CaNi3O6 (space group P63/m, no. 176); r²SCAN+U; atomic volume 11.7 Å3/atom